Computed values

alpha-quartz SiO₂, Gd at the Si position (Gd_Si) by r²SCAN -> Bader charge of the Gd atom (defect charge +3) 2.28 e, Bader charge of the Gd atom (defect charge +2) 2.28 e, Bader charge of the Gd atom (defect charge +1) 2.24 e, Bader charge of the Gd atom (defect charge -1) 2.20 e